DFT results

SnIn2SrO6 (R3, no. 146) was studied in SevenNet-l3i5 (machine-learned potential), where its bulk modulus B equals 127 GPa.
BaCd2 (P6/mmm) was studied in DFT-PBEsol, where its bulk modulus B equals 25 GPa.
Within PET-MAD-S 1.6 (machine-learned potential), ZrLiCsF6 (P312, no. 149) is found to have a bulk modulus B of 27 GPa.
Within DFT-PBEsol, Al3Cu2Ru (P-3m1, no. 164) is found to have a bulk modulus B of 159 GPa.
Within DFT-PBEsol, Zn3CdSeTeS2 (Pmm2, no. 25) is found to have a bulk modulus B of 63 GPa.
InMn2Ge (P4/mmm, no. 123) was studied in DFT-r2SCAN (remark: doubtful: it relaxed to a cell whose proportions differ from the given one's by over 8%), where its bulk modulus B equals 48 GPa.
Within PET-MAD-S 1.6 (machine-learned potential), PtCu2Ag (Ama2, no. 40) is found to have a bulk modulus B of 145 GPa.
W4NbSc (F-43m, no. 216) was studied in DFT-PBEsol, where its bulk modulus B equals 229 GPa.
Within rVV10, Sc2CF2 (P-3m1) is found to have a bulk modulus B of 81 GPa.
Within DFT-PBEsol, AlCuPt2 (I4/mmm, no. 139) is found to have a bulk modulus B of 221 GPa.
HfCaSe3 (P-1, no. 2) was studied in PET-MAD-S 1.6 (machine-learned potential), where its bulk modulus B equals 33 GPa.
Within MACE-MPA-0 (machine-learned potential), TaZr2N3 (Immm, no. 71) is found to have a bulk modulus B of 286 GPa.
Nb2RuNi (P4/mmm) was studied in DFT-HSE06, where its bulk modulus B equals 230 GPa.
YSr2S3 (P-3m1, no. 164) was studied in PET-OMat-S (machine-learned potential), where its bulk modulus B equals 61 GPa.
In2TeSeH2 (P-6m2, no. 187) was studied in PET-OMat-S (machine-learned potential), where its bulk modulus B equals 42 GPa.
Within PET-OMat-S (machine-learned potential), BaCa2Br6 (P-31m) is found to have a bulk modulus B of 19 GPa.